First-principles data

An O atom (bonded to 1 In and 2 Ga; 3.42 Å from the defect) at an O vacancy (charge 0; the missing O was bonded to 1 In and 2 Ga; nearest metals In at 1.6 Å, Ga at 1.7 Å, Ga at 2.4 Å, Ga at 3.2 Å and Ga at 3.7 Å) in amorphous In-Ga oxide (In:Ga = 1:2) was studied in HSE06 on r²SCAN geometries (remark: such values missed their lab check; a learned potential made the glass), where its NQCC C_Q for ¹⁷O equals 4.88 MHz.